formula, space group, method, result, observed
TiF2, "Fm-3m, no. 225", r²SCAN, ρ 4.191 g/cc; avg. NN distance r_NN 2.227 Å; lattice constant a 5.143 Å; avg. NN distance at the F site (4 neighbors) 2.227 Å, a = 5.156 Å (fluorite); TiF2 (phase not stated): density 3.7 g/cm³
TaRuCoIn, "P4mm, no. 99", GGA-PBE, ρ 12.02 g/cc; avg. NN distance r_NN 2.676 Å; lattice constant a 3.162 Å; unit cell dimension c 6.296 Å; avg. NN distance at the In site (14 neighbors) 2.967 Å, -
BaLaInO4, I4mm, GGA-PBE, ρ 6.586 g/cc; avg. NN distance r_NN 2.233 Å; lattice constant a 4.198 Å; unit cell dimension c 13.02 Å; average first-shell bond length around the Ba site 2.437 Å, -
CdHgS2, "P3m1, no. 156", GGA-PBEsol, ρ 6.215 g/cc; avg. NN distance r_NN 2.535 Å; lattice constant a 4.151 Å; unit cell dimension c 6.752 Å; avg. NN distance at the Hg site (4 neighbors) 2.547 Å, -
CdBe3S4, P3m1, GGA-PBE, ρ 3.275 g/cc; avg. NN distance r_NN 2.148 Å; lattice constant a 3.592 Å; unit cell dimension c 12.15 Å; avg. NN distance at the Be site (4 neighbors) 2.159 Å, -
MnRhSb6, "C2/m, no. 12", GGA-PBEsol, ρ 7.514 g/cc; avg. NN distance r_NN 2.583 Å; lattice constant a 13.03 Å; length of lattice vector b 9.233 Å; unit cell dimension c 9.216 Å; lattice parameter β (conventional cell) 134.9 deg, -
CSi5N8, "I-4, no. 82", GGA-PBEsol, ρ 3.513 g/cc; avg. NN distance r_NN 1.646 Å; lattice constant a 6.370 Å; unit cell dimension c 6.162 Å; avg. NN distance at the C site (4 neighbors) 1.531 Å, -
InAlSb2, "P-4m2, no. 115", GGA-PBE, ρ 4.830 g/cc; avg. NN distance r_NN 2.750 Å; lattice constant a 4.538 Å; unit cell dimension c 6.431 Å; avg. NN distance at the Al site (4 neighbors) 2.717 Å, -
InBAlAs3, "Imm2, no. 44", GGA-PBEsol, ρ 4.951 g/cc; avg. NN distance r_NN 2.336 Å; lattice constant a 3.823 Å; length of lattice vector b 3.848 Å; unit cell dimension c 17.21 Å; avg. NN distance at the B site (4 neighbors) 2.214 Å, -
InS, "R3m, no. 160", PBE+D3(BJ), ρ 4.658 g/cc; avg. NN distance r_NN 2.533 Å; lattice constant a 3.880 Å; unit cell dimension c 24.10 Å; avg. NN distance at the S site (3 neighbors) 2.533 Å, InS (Pnnm): density 5.18 g/cm³
Ge4P2BrI, "Cm, no. 8", GGA-PBEsol, ρ 5.153 g/cc; avg. NN distance r_NN 2.631 Å; lattice constant a 13.15 Å; length of lattice vector b 3.883 Å; unit cell dimension c 7.251 Å; lattice parameter β (conventional cell) 103.1 deg, -
GaAlN2, "P3m1, no. 156", GGA-PBEsol, ρ 4.737 g/cc; avg. NN distance r_NN 1.909 Å; lattice constant a 3.147 Å; unit cell dimension c 5.098 Å; minimum distance from Ga to any other atom 1.934 Å, -
ScB5P6, Amm2, PBE+D3(BJ), ρ 2.538 g/cc; avg. NN distance r_NN 1.900 Å; lattice constant a 6.253 Å; length of lattice vector b 3.247 Å; unit cell dimension c 18.36 Å; avg. NN distance at the Sc site (3 neighbors) 2.326 Å, -
GePdNi2Si4, "Pm, no. 6", GGA-PBE, ρ 5.608 g/cc; avg. NN distance r_NN 2.351 Å; lattice constant a 5.270 Å; length of lattice vector b 3.582 Å; unit cell dimension c 6.563 Å; lattice parameter β (conventional cell) 102.3 deg, -
LiNb2O4, "Fd-3m, no. 227", GGA-PBEsol, ρ 5.552 g/cc; avg. NN distance r_NN 1.947 Å; lattice constant a 8.501 Å; avg. NN distance at the Nb site (6 neighbors) 2.099 Å, -
ZrSn3S8, "R-3m, no. 166", GGA-PBE, ρ 3.977 g/cc; avg. NN distance r_NN 2.600 Å; lattice constant a 7.470 Å; unit cell dimension c 18.25 Å; avg. NN distance at the Zr site (6 neighbors) 2.601 Å, -